According to r2SCAN+rVV10, a vacuum-separated ZrO₂ (110) slab containing 8 cation planes and constructed from the cubic structure (space group Fm-3m) (3 H₂O adsorbed on each surface per 36 Å² cell) (remark: not checked against measurements; the film left that phase as it relaxed, and what it became depends on the search; some molecules are loosely bound and turn easily; sensitive to the arrangement of H) has a layer-averaged bond length for cation layer 1 (layer 1 at the face with the higher vacuum level) of 2.104 angstrom, a layer-averaged bond length for cation layer 2 (layer 1 at the face with the higher vacuum level) of 2.126 angstrom, a layer-averaged bond length for cation layer 3 (layer 1 at the face with the higher vacuum level) of 2.137 angstrom, a layer-averaged bond length for cation layer 4 (layer 1 at the face with the higher vacuum level) of 2.136 angstrom, a layer-averaged bond length for cation layer 5 (layer 1 at the face with the higher vacuum level) of 2.138 angstrom and a layer-averaged bond length for cation layer 6 (layer 1 at the face with the higher vacuum level) of 2.140 angstrom.